Computed values

Ni2Au2Co (I4mm) by HSE12 -> calculated band gap 0.0 eV
CoNi5Cu10 (Cmmm) by vdW-DF -> net moment 0.2 μB per atom